Simulation summary

Formula & Symmetry & Case & Functional & Result \\
\hline
Mg$_{2}$Ge$_{2}$As$_{3}$P & C2 & - & hybrid DFT (HSE06) & calculated E$_{gap}$ 1.8 eV \\
Sr3CaO4 & Pm-3m & - & hybrid DFT (HSE06) & calculated direct gap E$_{g}$,dir 4.862 eV \\
Zn$_{2}$Ga$_{3}$AlO$_{8}$ & R-3m & - & B1WC & calculated direct gap E$_{g}$,dir 4.575 eV \\
Ca$_{3}$AgGa$_{2}$ & P4/mmm & - & LAK & ΔH$_{f}$ -0.4 eV per atom \\
Sr2GaSbO6 & I4/m & - & DFT (r2SCAN) & mean atomic volume 12 Å^3/atom \\
ordered Ti$_{3}$Ge$_{0.5}$Si$_{0.5}$ & P-6m2 & - & hybrid DFT (HSE06) & calculated E$_{gap}$ 0.0 eV \\
LaRu$_{2}$Si$_{2}$N & I4/mmm & -3% strain applied along the [110] axis & PET-OMat-S (machine-learned potential) & mean atomic volume 16 Å^3/atom \\
BaIn$_{2}$O$_{4}$ & Fd-3m & - & DFT (PBEsol) & ν (Hill average) 0.404; aggregate compressional wave velocity V$_{P}$ 4.833 km s⁻¹; transverse acoustic velocity v$_{T}$ in polycrystalline form 1.942 km s⁻¹; θ$_{D}$ from the mean sound velocity 260.1 K \\